DFT results

* BaSr2Nb2O8 in R3m: PBEsol (remark: doubtful: the cell and its end members may not have kept one structure) energy of mixing from Ba3Nb2O8 and Sr3Nb2O8 in the R-3m structure 15.84 meV/atom